Computed values

harmonic transition-state theory on rev-vdW-DF2 run on the reaction CHCHCHCH* → CHCHCCH* + H* on Si-terminated hexagonal MoSi2(10-11) (remark: this method missed its lab check on barriers) finished: log10 of the forward rate constant in s⁻¹ (200 °C) = 6.1, log10 of the forward rate constant in s⁻¹ (300 °C) = 7.4, log10 of the forward rate constant in s⁻¹ (400 °C) = 8.3, log10 of the backward rate constant in s⁻¹ (300 °C, per site at unit coverages) = 3.5
harmonic transition-state theory on rev-vdW-DF2 run on surface reaction CCCCC_ads → CCCC_ads + C_ads over Mo(321) (remark: this method missed its lab check on barriers) finished: log10 of the forward rate constant in s⁻¹ (200 °C) = 5.8, log10 of the forward rate constant in s⁻¹ (300 °C) = 7.1, log10 of the forward rate constant in s⁻¹ (400 °C) = 8.0, log10 of the backward rate constant in s⁻¹ (300 °C, per site at unit coverages) = 6.6